{"compound": "monoclinic benzene (C6H6)", "space_group": "P2_1/c, no. 14", "system": "under 0.5 GPa pressure", "method": "rVV10", "remark": "doubtful", "hole mass (harmonic mean over directions) [m_e]": 2.331}
{"compound": "CsScCdCl6", "space_group": "P312, no. 149", "method": "HSE06", "remark": "doubtful", "hole mass (harmonic mean over directions) [m_e]": 8.104}